Calculated properties

| compound | symmetry | case | theory | electron affinity χ [eV] | expt. |
|---|---|---|---|---|---|
| Sc3InAlN5 | I4mm | (110) surface, 4.5 Å film | DFT-PBEsol | 3.13 | - |
| Mo3WS8 | - | sheet | DFT-PBEsol | 4.08 | - |
| zinc-blende AlN (110) surface | - | t_film = 15.5 Å | DFT-r2SCAN | 2.54 | AlN (P63mc): electron affinity 1.9 eV |
| rutile TiO₂ (001) surface | - | t_film = 7.4 Å | vdW-DF | 4.07 | TiO2 (rutile, P42/mnm): electron affinity 3.9 eV (approximate) |
| AlB₂P₂As (11-20) surface | P3m1, trigonal | t_film = 8.7 Å | DFT-PBE | 4.60 | - |
| CdTe (110) surface | - | t_film = 4.6 Å | HSE06@PBE | 3.06 | CdTe (cubic, F-43m): electron affinity 4.28 eV |
| MgSiN2 | R3m | (11-20) surface, 7.7 Å film | DFT-PBEsol | 3.29 | - |
| alpha-GeTe (11-20) surface | R3m, rhombohedral | t_film = 4.2 Å | DFT (LDA) | 4.06 | GeTe (R3m): electron affinity 4.2 eV (2e+20 carriers per cm³, from Al-Al2O3-GeTe junction, tunnelling) |